{"compound": "Ni1 Sb1 Tm1", "space_group": "F-43m", "method": "r2SCAN meta-GGA", "remark": "without LO-TO splitting", "maximum zone-center phonon frequency (no LO-TO splitting) [cm-1]": 182}